Fe5Ga2Si in C2/m by r2SCAN => ρ$_{calc}$ 7.51 g cm⁻³, decomposition energy (negative if stable) 105 meV/atom, crystal binding energy relative to isolated atoms 4.27 eV/atom, electronic DOS g(E$_F$) 0.49 per eV per atom
Ni7B3 in P63mc by r2SCAN => ρ$_{calc}$ 8.23 g cm⁻³, decomposition energy (negative if stable) 15 meV/atom, crystal binding energy relative to isolated atoms 5.37 eV/atom, electronic DOS g(E$_F$) 0.48 per eV per atom